With HSE06, we obtain for a Ga(Zn) center in zinc(II) selenide (in the q = +1 charge state) a Ga-Se bond length (4 nearest Se atoms) of 2.44 angstrom and a Ga–Se bond-stretching stiffness for each of the 4 Se atoms closest to Ga of 5.4 eV/Å².